- FeCo4Pt (space group P6/mmm), (10-10) slab, 10.4 Å film: HSE06 electronic DOS in a window of about ±0.2 eV centered on the Fermi energy 0.307 states/eV per atom, spin polarization near EF -31.30 %, largest local magnetic moment (spin contribution) 3.353 μB
- La5Sn2Ge (space group Pbam): PET-OMat-S (machine-learned potential) average volume per atom 33.2 Å^3/atom
- La6InSn2 (space group P-62m): r2SCAN electronic DOS in a window of about ±0.2 eV centered on the Fermi energy 1.228 states/eV per atom
- SrMgAu (space group Pnma): PBEsol electronic DOS in a window of about ±0.4 eV centered on the Fermi energy 0.535 states/eV per atom, polycrystalline shear modulus in the Voigt-Reuss-Hill approximation 19.19 GPa, E_VRH 50.50 GPa, Hill-averaged Poisson ratio 0.316, polycrystalline P-wave velocity 3.264 km/s, polycrystalline transverse sound velocity 1.694 km/s
- Ta2NbWCo2 (space group Fmm2): r2SCAN average volume per atom 15.0 Å^3/atom
- Ti4CuPt3Al8 (space group I4/mmm): PBEsol formation enthalpy -0.63 eV per atom
- NaMn3O6 (space group C2/m): LDA+U magnetization M 1.00 μB per atom
- La2Cu2O5 (space group Pbam), (010) slab, 10.4 Å film: r2SCAN+D3(BJ) specific surface energy 0.98 J m⁻²
- Cu2SiO3 (space group Cmc2_1), (110) slab, 14.0 Å film: HSE06 mean distance to the closest neighbouring atom 1.714 Å, film thickness (nucleus to nucleus) 14.01 Å, minimum distance between any two atoms 1.578 Å
- SnGe4Si7 (space group Cm), Al(Ge) center (site 3 of 4), 1 in 12: PBEsol (remark: doubtful) substitution energy E_sub 0.47 eV
- GeSi5 (space group P2_1/m), (010) slab, 7.7 Å film, hydrogen-capped: r2SCAN+rVV10 CBM depth below vacuum 3.41 eV
- BaLaAuTe3 (space group P21/m), neutral Te vacancy (next to 3 Au, 2 Ba and 1 La), 24-atom cell, from the pure elements: PBEsol defect formation energy 1.75 eV